- VNbO4 (space group Cmmm), no spin: DFT-PBEsol volume 10.6 Å³ per atom
- Mg₃Sb₂P₄ (space group P4̄3m), under biaxial strain of +1.2% in the (001) plane: DFT-r2SCAN D(E) averaged from about 0.2 eV below to about 0.2 eV above EF 0.202 states/eV per atom, total energy per atom referenced to zero strain 1.344 meV per atom, mean biaxial stress (tension positive) 0.748 GPa
- ordered Sn₀.₂Si₀.₈C (space group R3m), under biaxial strain of +2% in the (101̄0) plane: DFT (LDA) volume 11.6 Å³ per atom
- calcium hafnium sulfide CaHfS₃ (space group P3m1), lattice parameters set to SrHfS₃ values: DFT-HSE06 computed smallest valence-to-conduction band gap at the same k-point 2.332 eV